DFT results

rev-vdW-DF2 run on RuO4(ads) on CO-precovered Ru(0001) with a CO areal density of 5.9 × 10^14 cm⁻², slab cell with a surface area of 1.02 nm² (remark: this method missed its lab check on clean surfaces; an adsorbed state may be short-lived; it may split as it lands; a ligand has nearly left the adsorbed molecule) finished: adsorption energy relative to that on the clean surface (positive = destabilized) = 0.63 eV
r2SCAN+rVV10//rev-vdW-DF2 run on Mo(CH2CHCHCH2)3 adsorbed on Mo(110) already carrying 9.1 O adatoms per square nanometre, slab cell with a surface area of 1.75 nm² (remark: the same calculation in rev-vdW-DF2 missed its lab check on clean surfaces; an adsorbed state may be short-lived) finished: adsorption energy relative to that on the clean surface (positive = destabilized) = 4.27 eV